Simulation summary

When FeB-type YPt [#62] (relaxed using the r2SCAN functional, b the shortest axis and a the longest) is calculated with r2SCAN + Boltzmann transport with a constant mean free path (remark: this method missed its lab check; a component's sign depends on the scattering that is assumed; the bands' parts of the mean Hall coefficient nearly cancel, so unequal scattering could change even its sign), the weak-field ordinary Hall coefficient at 295 K with the magnetic field along the a axis is -0.057 ×10⁻¹⁰ m³/C, the weak-field ordinary Hall coefficient at 295 K with the magnetic field along the b axis is -0.207 ×10⁻¹⁰ m³/C, the low-field ordinary Hall coefficient R_H at 295 K for B ∥ c is 0.760 ×10⁻¹⁰ m³/C and the ordinary Hall coefficient R_0 in the weak-field limit at 295 K, averaged over directions (negative for electron-like carriers) is 0.165 ×10⁻¹⁰ m³/C.
When Na2HgPb [#63] (structure relaxed with r2SCAN, axes chosen so that a > b > c) is calculated with HSE06 + Boltzmann transport with a constant mean free path (remark: the same calculation in r2SCAN missed its lab check; a component's sign depends on the scattering that is assumed; so anisotropic that a polycrystal's value can lie far from the mean), the weak-field ordinary Hall coefficient at 295 K with the magnetic field along the a axis is 10.9 ×10⁻¹⁰ m³/C, the weak-field ordinary Hall coefficient at 295 K with the magnetic field along the b axis is 90.5 ×10⁻¹⁰ m³/C, the low-field ordinary Hall coefficient R_H at 295 K for B ∥ c is 83.2 ×10⁻¹⁰ m³/C and the ordinary Hall coefficient R_0 in the weak-field limit at 295 K, averaged over directions (negative for electron-like carriers) is 61.5 ×10⁻¹⁰ m³/C.
We ran PBEsol + Boltzmann transport with a constant mean free path on L12 Ni3Sn [#221] (after r2SCAN structural relaxation) (remark: the same calculation in r2SCAN missed its lab check; the mean Hall coefficient's sign depends on the scattering that is assumed) and found that its weak-field ordinary Hall coefficient at 295 K is 5.74 ×10⁻¹⁰ m³/C.
When Nb5Ga4 [#193] (after r2SCAN structural relaxation) is calculated with r2SCAN with spin–orbit coupling + Boltzmann transport with a constant relaxation time (remark: the same calculation in r2SCAN missed its lab check on Hall coefficients for a constant mean free path; the mean Hall coefficient's sign depends on the scattering that is assumed), the weak-field ordinary Hall coefficient at 295 K with the magnetic field along the a axis is 3.53 ×10⁻¹⁰ m³/C, the low-field ordinary Hall coefficient R_H at 295 K for B ∥ c is -9.03 ×10⁻¹⁰ m³/C and the ordinary Hall coefficient R_0 in the weak-field limit at 295 K, averaged over directions (negative for electron-like carriers) is -0.658 ×10⁻¹⁰ m³/C.
We ran HSE06 + Boltzmann transport with a constant relaxation time on Ru3Al2B2 [Cmmm] (r2SCAN structure, axes c < a < b) (remark: the same calculation in r2SCAN missed its lab check on Hall coefficients for a constant mean free path) and found that its weak-field ordinary Hall coefficient at 295 K with the magnetic field along the a axis is 2.01 ×10⁻¹⁰ m³/C, its weak-field ordinary Hall coefficient at 295 K with the magnetic field along the b axis is 3.04 ×10⁻¹⁰ m³/C, its low-field ordinary Hall coefficient R_H at 295 K for B ∥ c is 4.17 ×10⁻¹⁰ m³/C and its ordinary Hall coefficient R_0 in the weak-field limit at 295 K, averaged over directions (negative for electron-like carriers) is 3.07 ×10⁻¹⁰ m³/C.
When B2 YCu (after r2SCAN structural relaxation) is calculated with LAK + Boltzmann transport with a constant relaxation time (remark: the same calculation in r2SCAN missed its lab check on Hall coefficients for a constant mean free path), the weak-field ordinary Hall coefficient at 295 K is 0.776 ×10⁻¹⁰ m³/C.
When gamma-MoNi3 (r2SCAN-relaxed structure, a < c < b) is calculated with r2SCAN + Boltzmann transport with a constant relaxation time (remark: this method missed its lab check on Hall coefficients for a constant mean free path; a component's sign depends on the scattering that is assumed; so anisotropic that a polycrystal's value can lie far from the mean), the weak-field ordinary Hall coefficient at 295 K with the magnetic field along the a axis is 3.09 ×10⁻¹⁰ m³/C, the weak-field ordinary Hall coefficient at 295 K with the magnetic field along the b axis is 1.54 ×10⁻¹⁰ m³/C, the low-field ordinary Hall coefficient R_H at 295 K for B ∥ c is 0.840 ×10⁻¹⁰ m³/C and the ordinary Hall coefficient R_0 in the weak-field limit at 295 K, averaged over directions (negative for electron-like carriers) is 1.82 ×10⁻¹⁰ m³/C.
When ScNi2Ga [#225] is calculated with r2SCAN + Boltzmann transport with electron-phonon scattering (remark: this method missed its lab check on Hall coefficients for a constant mean free path), the weak-field ordinary Hall coefficient at 295 K is 1.42 ×10⁻¹⁰ m³/C and the phonon-limited Hall mobility μ_H at 295 K is 6.6 cm2/V·s.
We ran r2SCAN with spin–orbit coupling + Boltzmann transport with a constant relaxation time on hcp Ru [#194] (after r2SCAN structural relaxation) (remark: the same calculation in r2SCAN missed its lab check on Hall coefficients for a constant mean free path) and found that its weak-field ordinary Hall coefficient at 295 K with the magnetic field along the a axis is 0.940 ×10⁻¹⁰ m³/C, its low-field ordinary Hall coefficient R_H at 295 K for B ∥ c is 0.774 ×10⁻¹⁰ m³/C and its ordinary Hall coefficient R_0 in the weak-field limit at 295 K, averaged over directions (negative for electron-like carriers) is 0.885 ×10⁻¹⁰ m³/C.
When MgCuSn [F-43m] (r2SCAN structure) is calculated with LAK + Boltzmann transport with a constant relaxation time (remark: the same calculation in r2SCAN missed its lab check on Hall coefficients for a constant mean free path), the weak-field ordinary Hall coefficient at 295 K is 1.66 ×10⁻¹⁰ m³/C.
When Hf3Ge2 [#127] (after r2SCAN structural relaxation) is calculated with r2SCAN with spin–orbit coupling + Boltzmann transport with a constant mean free path (remark: the same calculation in r2SCAN missed its lab check; a component's sign depends on the scattering that is assumed), the weak-field ordinary Hall coefficient at 295 K with the magnetic field along the a axis is 0.639 ×10⁻¹⁰ m³/C, the low-field ordinary Hall coefficient R_H at 295 K for B ∥ c is 2.89 ×10⁻¹⁰ m³/C and the ordinary Hall coefficient R_0 in the weak-field limit at 295 K, averaged over directions (negative for electron-like carriers) is 1.39 ×10⁻¹⁰ m³/C.
We ran r2SCAN with spin–orbit coupling + Boltzmann transport with a constant relaxation time on ZrTiTe4 [#10] (relaxed using the r2SCAN functional, b the shortest axis and a the longest) (remark: the same calculation in r2SCAN missed its lab check on Hall coefficients for a constant mean free path; without dispersion, so weakly bound layers or chains may lie too far apart; so anisotropic that a polycrystal's value can lie far from the mean) and found that its ordinary Hall coefficient R_0 in the weak-field limit at 295 K, averaged over directions (negative for electron-like carriers) is 0.082 ×10⁻¹⁰ m³/C.
We ran r2SCAN with spin–orbit coupling + Boltzmann transport with a constant relaxation time on Li2AgSn2 [#141] (after r2SCAN structural relaxation) (remark: the same calculation in r2SCAN missed its lab check on Hall coefficients for a constant mean free path) and found that its weak-field ordinary Hall coefficient at 295 K with the magnetic field along the a axis is 4.70 ×10⁻¹⁰ m³/C, its low-field ordinary Hall coefficient R_H at 295 K for B ∥ c is 2.33 ×10⁻¹⁰ m³/C and its ordinary Hall coefficient R_0 in the weak-field limit at 295 K, averaged over directions (negative for electron-like carriers) is 3.91 ×10⁻¹⁰ m³/C.
When KCu4As2 [R-3m] (r2SCAN structure) is calculated with r2SCAN with spin–orbit coupling + Boltzmann transport with a constant mean free path (remark: the same calculation in r2SCAN missed its lab check; the mean Hall coefficient's sign depends on the scattering that is assumed; so anisotropic that a polycrystal's value can lie far from the mean; numerically unsure, as it hardly conducts in one direction), the weak-field ordinary Hall coefficient at 295 K with the magnetic field along the a axis is 16.9 ×10⁻¹⁰ m³/C, the low-field ordinary Hall coefficient R_H at 295 K for B ∥ c is 5.14 ×10⁻¹⁰ m³/C and the ordinary Hall coefficient R_0 in the weak-field limit at 295 K, averaged over directions (negative for electron-like carriers) is 13.0 ×10⁻¹⁰ m³/C.
When eta-MgZn2 [P63/mmc] (r2SCAN structure) is calculated with LAK + Boltzmann transport with a constant mean free path (remark: the same calculation in r2SCAN missed its lab check; a component's sign depends on the scattering that is assumed), the weak-field ordinary Hall coefficient at 295 K with the magnetic field along the a axis is 6.94 ×10⁻¹⁰ m³/C, the low-field ordinary Hall coefficient R_H at 295 K for B ∥ c is -1.10 ×10⁻¹⁰ m³/C and the ordinary Hall coefficient R_0 in the weak-field limit at 295 K, averaged over directions (negative for electron-like carriers) is 4.26 ×10⁻¹⁰ m³/C.
We ran LAK + Boltzmann transport with a constant relaxation time on MgGa [#88] (after r2SCAN structural relaxation) (remark: the same calculation in r2SCAN missed its lab check on Hall coefficients for a constant mean free path) and found that its weak-field ordinary Hall coefficient at 295 K with the magnetic field along the a axis is -0.014 ×10⁻¹⁰ m³/C, its low-field ordinary Hall coefficient R_H at 295 K for B ∥ c is 1.77 ×10⁻¹⁰ m³/C and its ordinary Hall coefficient R_0 in the weak-field limit at 295 K, averaged over directions (negative for electron-like carriers) is 0.581 ×10⁻¹⁰ m³/C.
We ran PBEsol + Boltzmann transport with a constant relaxation time on ScRh6P4 [P-6] (r2SCAN structure) (remark: the same calculation in r2SCAN missed its lab check on Hall coefficients for a constant mean free path; so anisotropic that a polycrystal's value can lie far from the mean) and found that its weak-field ordinary Hall coefficient at 295 K with the magnetic field along the a axis is -9.00 ×10⁻¹⁰ m³/C, its low-field ordinary Hall coefficient R_H at 295 K for B ∥ c is -5.38 ×10⁻¹⁰ m³/C and its ordinary Hall coefficient R_0 in the weak-field limit at 295 K, averaged over directions (negative for electron-like carriers) is -7.79 ×10⁻¹⁰ m³/C.
When Pt2Al [Pmma] (r2SCAN structure, axes b < c < a) is calculated with HSE06 + Boltzmann transport with a constant relaxation time (remark: the same calculation in r2SCAN missed its lab check on Hall coefficients for a constant mean free path; the mean Hall coefficient's sign depends on the scattering that is assumed), the weak-field ordinary Hall coefficient at 295 K with the magnetic field along the a axis is -18.3 ×10⁻¹⁰ m³/C, the weak-field ordinary Hall coefficient at 295 K with the magnetic field along the b axis is -12.2 ×10⁻¹⁰ m³/C, the low-field ordinary Hall coefficient R_H at 295 K for B ∥ c is 0.262 ×10⁻¹⁰ m³/C and the ordinary Hall coefficient R_0 in the weak-field limit at 295 K, averaged over directions (negative for electron-like carriers) is -10.1 ×10⁻¹⁰ m³/C.
We ran HSE06 + Boltzmann transport with a constant relaxation time on CaCu5-type SrCu5 (after r2SCAN structural relaxation) (remark: the same calculation in r2SCAN missed its lab check on Hall coefficients for a constant mean free path; a component's sign depends on the scattering that is assumed) and found that its weak-field ordinary Hall coefficient at 295 K with the magnetic field along the a axis is 0.113 ×10⁻¹⁰ m³/C, its low-field ordinary Hall coefficient R_H at 295 K for B ∥ c is -3.06 ×10⁻¹⁰ m³/C and its ordinary Hall coefficient R_0 in the weak-field limit at 295 K, averaged over directions (negative for electron-like carriers) is -0.944 ×10⁻¹⁰ m³/C.
We ran r2SCAN with spin–orbit coupling + Boltzmann transport with a constant mean free path on C14 ScOs2 (after r2SCAN structural relaxation) (remark: the same calculation in r2SCAN missed its lab check; a component's sign depends on the scattering that is assumed; so anisotropic that a polycrystal's value can lie far from the mean) and found that its weak-field ordinary Hall coefficient at 295 K with the magnetic field along the a axis is 0.291 ×10⁻¹⁰ m³/C, its low-field ordinary Hall coefficient R_H at 295 K for B ∥ c is -0.643 ×10⁻¹⁰ m³/C and its ordinary Hall coefficient R_0 in the weak-field limit at 295 K, averaged over directions (negative for electron-like carriers) is -0.020 ×10⁻¹⁰ m³/C.
When shandite-type Rh3Tl2S2 (after r2SCAN structural relaxation) is calculated with r2SCAN with spin–orbit coupling + Boltzmann transport with a constant mean free path (remark: the same calculation in r2SCAN missed its lab check), the weak-field ordinary Hall coefficient at 295 K with the magnetic field along the a axis is 4.25 ×10⁻¹⁰ m³/C, the low-field ordinary Hall coefficient R_H at 295 K for B ∥ c is 7.77 ×10⁻¹⁰ m³/C and the ordinary Hall coefficient R_0 in the weak-field limit at 295 K, averaged over directions (negative for electron-like carriers) is 5.42 ×10⁻¹⁰ m³/C.
When ZrMoGe [#62] (structure optimized with r2SCAN, axes chosen so that c > a > b) is calculated with HSE06 + Boltzmann transport with a constant mean free path (remark: the same calculation in r2SCAN missed its lab check; a component's sign depends on the scattering that is assumed), the weak-field ordinary Hall coefficient at 295 K with the magnetic field along the a axis is 3.48 ×10⁻¹⁰ m³/C, the weak-field ordinary Hall coefficient at 295 K with the magnetic field along the b axis is -1.06 ×10⁻¹⁰ m³/C, the low-field ordinary Hall coefficient R_H at 295 K for B ∥ c is 2.90 ×10⁻¹⁰ m³/C and the ordinary Hall coefficient R_0 in the weak-field limit at 295 K, averaged over directions (negative for electron-like carriers) is 1.77 ×10⁻¹⁰ m³/C.
When BaRu4Sb12 [#204] (after r2SCAN structural relaxation) is calculated with LAK + Boltzmann transport with a constant mean free path (remark: the same calculation in r2SCAN missed its lab check; the mean Hall coefficient's sign depends on the scattering that is assumed), the weak-field ordinary Hall coefficient at 295 K is 7.97 ×10⁻¹⁰ m³/C.
We ran r2SCAN with spin–orbit coupling + Boltzmann transport with a constant relaxation time on LaZn5 [P6/mmm] (r2SCAN structure) (remark: the same calculation in r2SCAN missed its lab check on Hall coefficients for a constant mean free path) and found that its weak-field ordinary Hall coefficient at 295 K with the magnetic field along the a axis is 4.06 ×10⁻¹⁰ m³/C, its low-field ordinary Hall coefficient R_H at 295 K for B ∥ c is 8.72 ×10⁻¹⁰ m³/C and its ordinary Hall coefficient R_0 in the weak-field limit at 295 K, averaged over directions (negative for electron-like carriers) is 5.61 ×10⁻¹⁰ m³/C.
When Sc2Ir [#227] (after r2SCAN structural relaxation) is calculated with r2SCAN + Boltzmann transport with a constant relaxation time (remark: this method missed its lab check on Hall coefficients for a constant mean free path), the weak-field ordinary Hall coefficient at 295 K is -10.3 ×10⁻¹⁰ m³/C.
When Cu3Au-type Mg3In is calculated with r2SCAN + Boltzmann transport with electron-phonon scattering (remark: this method missed its lab check on Hall coefficients for a constant mean free path; the functionals disagree on the Hall coefficient's sign), the weak-field ordinary Hall coefficient at 295 K is 0.387 ×10⁻¹⁰ m³/C and the phonon-limited Hall mobility μ_H at 295 K is 6.3 cm2/V·s.
When Cs4Au7Sn2 [#166] (after r2SCAN structural relaxation) is calculated with r2SCAN with spin–orbit coupling + Boltzmann transport with a constant relaxation time (remark: the same calculation in r2SCAN missed its lab check on Hall coefficients for a constant mean free path; a component's sign depends on the scattering that is assumed), the weak-field ordinary Hall coefficient at 295 K with the magnetic field along the a axis is -0.309 ×10⁻¹⁰ m³/C, the low-field ordinary Hall coefficient R_H at 295 K for B ∥ c is -28.6 ×10⁻¹⁰ m³/C and the ordinary Hall coefficient R_0 in the weak-field limit at 295 K, averaged over directions (negative for electron-like carriers) is -9.73 ×10⁻¹⁰ m³/C.
When PtGe2 [#58] (r²SCAN geometry, c < a < b setting) is calculated with r2SCAN with spin–orbit coupling + Boltzmann transport with a constant relaxation time (remark: the same calculation in r2SCAN missed its lab check on Hall coefficients for a constant mean free path), the weak-field ordinary Hall coefficient at 295 K with the magnetic field along the a axis is 9.62 ×10⁻¹⁰ m³/C, the weak-field ordinary Hall coefficient at 295 K with the magnetic field along the b axis is 5.65 ×10⁻¹⁰ m³/C, the low-field ordinary Hall coefficient R_H at 295 K for B ∥ c is 6.39 ×10⁻¹⁰ m³/C and the ordinary Hall coefficient R_0 in the weak-field limit at 295 K, averaged over directions (negative for electron-like carriers) is 7.22 ×10⁻¹⁰ m³/C.
When hcp Sr [P63/mmc] (r2SCAN structure) is calculated with LAK + Boltzmann transport with a constant mean free path (remark: the same calculation in r2SCAN missed its lab check), the weak-field ordinary Hall coefficient at 295 K with the magnetic field along the a axis is 6.67 ×10⁻¹⁰ m³/C, the low-field ordinary Hall coefficient R_H at 295 K for B ∥ c is 18.6 ×10⁻¹⁰ m³/C and the ordinary Hall coefficient R_0 in the weak-field limit at 295 K, averaged over directions (negative for electron-like carriers) is 10.7 ×10⁻¹⁰ m³/C.
We ran LAK + Boltzmann transport with a constant mean free path on C14 Laves phase Na2Ba [P63/mmc] (r2SCAN structure) (remark: the same calculation in r2SCAN missed its lab check; a lower, magnetic state may exist) and found that its weak-field ordinary Hall coefficient at 295 K with the magnetic field along the a axis is -7.22 ×10⁻¹⁰ m³/C, its low-field ordinary Hall coefficient R_H at 295 K for B ∥ c is -12.0 ×10⁻¹⁰ m³/C and its ordinary Hall coefficient R_0 in the weak-field limit at 295 K, averaged over directions (negative for electron-like carriers) is -8.83 ×10⁻¹⁰ m³/C.
We ran r2SCAN + Boltzmann transport with a constant relaxation time on YCuPb [#186] (after r2SCAN structural relaxation) (remark: this method missed its lab check on Hall coefficients for a constant mean free path; the mean Hall coefficient's sign depends on the scattering that is assumed; so anisotropic that a polycrystal's value can lie far from the mean) and found that its weak-field ordinary Hall coefficient at 295 K with the magnetic field along the a axis is 41.3 ×10⁻¹⁰ m³/C, its low-field ordinary Hall coefficient R_H at 295 K for B ∥ c is 70.8 ×10⁻¹⁰ m³/C and its ordinary Hall coefficient R_0 in the weak-field limit at 295 K, averaged over directions (negative for electron-like carriers) is 51.2 ×10⁻¹⁰ m³/C.
When Ti6Si2B [#189] (after r2SCAN structural relaxation) is calculated with LAK + Boltzmann transport with a constant mean free path (remark: the same calculation in r2SCAN missed its lab check; so anisotropic that a polycrystal's value can lie far from the mean), the weak-field ordinary Hall coefficient at 295 K with the magnetic field along the a axis is 1.93 ×10⁻¹⁰ m³/C, the low-field ordinary Hall coefficient R_H at 295 K for B ∥ c is 8.15 ×10⁻¹⁰ m³/C and the ordinary Hall coefficient R_0 in the weak-field limit at 295 K, averaged over directions (negative for electron-like carriers) is 4.01 ×10⁻¹⁰ m³/C.